DFT results

According to HSE06 hybrid DFT, interstitial O near the interface of SiO2 on Si3N4 (2.9 Å into the amorphous Si3N4 from interface 1, bonded to 2 Si at charge +1, bonded to 2 Si at charge -2) (remark: one site in one model; includes a wider rearrangement of the stack; this method missed its lab check) has a thermodynamic transition level ε(0/-2) relative to the valence band maximum of amorphous Si3N4 of 3.00 eV, an energy from the 0/-2 transition level up to the amorphous Si3N4 CBM of 1.44 eV, a thermodynamic transition level ε(0/-2) relative to the valence band maximum of amorphous SiO2 of 5.42 eV and an energy from the 0/-2 transition level up to the amorphous SiO2 CBM of 2.05 eV.